Formula	Symmetry	Method	Bulk modulus [GPa]
Ga<sub>3</sub>ZrHf<sub>5</sub>O<sub>3</sub>	Cm	DFT (PBEsol)	158